Computed values

With r2SCAN+rVV10, we obtain for Fm-3m ScS(100) on F-43m GaAs(100) (remark: this method failed a lab check: work of separation) a work of separation per unit area of 0.891 J/m2.
Calculations on NiAl(110)/CaIn2P2(10-10) with r2SCAN+rVV10 with HSE06 band edges (remark: this method failed a lab check: a barrier's change between two metals on one substrate) yield an electron Schottky barrier of 1.51 eV and a hole Schottky barrier of -0.373 eV.
Calculations on a film of Cu2ZnSnSe4(100) on GaAs(100) with r2SCAN+rVV10 with HSE06 band edges yield an E_v(Cu2ZnSnSe4) - E_v(GaAs) of -0.00329 eV and an E_c(Cu2ZnSnSe4) - E_c(GaAs) of -0.546 eV.
Calculations on a film of Ba4Sb2O(001) on Cs2SnCl6(100) with r2SCAN+rVV10 with HSE06 band edges yield an E_v(Ba4Sb2O) - E_v(Cs2SnCl6) of 3.63 eV and an E_c(Ba4Sb2O) - E_c(Cs2SnCl6) of 0.670 eV.
Calculations on P63/mmc AuSn(10-11) on I-42m V3S(100), fit 3 with r2SCAN+rVV10 yield a work of separation per unit area of 2.55 J/m2, a shortest film–substrate distance of 2.62 Å and a ΔΦ (AuSn relative to V3S) of 1.04 eV.
Calculations on BAsO4(100) covered by MoGe2(100) with r2SCAN+rVV10 yield a shortest film–substrate distance of 1.93 Å and an interface dipole barrier of -0.727 eV.
With r2SCAN+rVV10, we obtain for Co2FeAl(110) covered by ScPt3(110), coincidence cell 3 a work of separation per unit area of 4.45 J/m2, a shortest film–substrate distance of 2.42 Å and a ΔΦ (ScPt3 relative to Co2FeAl) of -0.0419 eV.
With r2SCAN+rVV10 with HSE06 band edges, we obtain for R-3m Sb2Te3(0001) on F-43m ZnTe(111)B an E_v(Sb2Te3) - E_v(ZnTe) of -0.436 eV and an E_c(Sb2Te3) - E_c(ZnTe) of -2.26 eV.
Calculations on MgPd(100)/ThS2(001), coincidence cell 4 with r2SCAN+rVV10 with HSE06 band edges (remark: this method failed a lab check: a barrier's change between two metals on one substrate) yield an electron Schottky barrier of 0.380 eV and a hole Schottky barrier of 1.27 eV.
With r2SCAN+rVV10 with HSE06 band edges, we obtain for P4/nmm SnO(001) on I-42d MgSiAs2(001) an E_v(SnO) - E_v(MgSiAs2) of 0.562 eV and an E_c(SnO) - E_c(MgSiAs2) of -0.953 eV.
With r2SCAN+rVV10, we obtain for Cu(110) covered by CoGa3(100), coincidence cell 3 a work of separation per unit area of 2.80 J/m2, a shortest film–substrate distance of 2.34 Å and a ΔΦ (CoGa3 relative to Cu) of -0.239 eV.
Calculations on B2 TiFe with DFT-r2SCAN yield a bulk modulus B of 207 GPa.
Calculations on orthorhombic AlTaO4 (space group Pbcn) with r2SCAN+rVV10 yield a W_ad on Ag(001) (r²SCAN+rVV10) of 0.78 J/m2, an interface energy with Ag(001) (r2SCAN+rVV10) of 2.13 J/m2 and a wetting ratio with the silver (001) surface calculated using r2SCAN with the rVV10 van der Waals correction of 0.30.
With r2SCAN+rVV10, we obtain for GaSb(110) covered by ScNiSb(110) a work of separation per unit area of 2.05 J/m2, a shortest film–substrate distance of 2.56 Å and an interface dipole barrier of -0.169 eV.
With r2SCAN+rVV10, we obtain for Ru(0001) on β-YF3-type YF3(111) (remark: this method failed a lab check: a work of adhesion's change between two substrates) an interface separation energy of 0.780 J/m2, an adhesion energy W_ad (capped at twice the metal's surface energy) of 0.775 J/m2 and a contact angle of 140 degrees.
With r2SCAN+rVV10, we obtain for Ca2SiO4(100) covered by PdTe(10-10) (remark: this method failed a lab check: work of separation) a work of separation per unit area of 0.463 J/m2.